Calculated properties

Within r2SCAN meta-GGA, tetragonal Ca2FeNi3As4 in P-4m2, no. 115 is found to have a second-order elastic constant C11 of 156 GPa, a second-order elastic constant C12 of 64.2 GPa, a second-order elastic constant C13 of 80.8 GPa, a second-order elastic constant C33 of 155 GPa, a second-order elastic constant C44 of 50.1 GPa and a second-order elastic constant C66 of 34.9 GPa.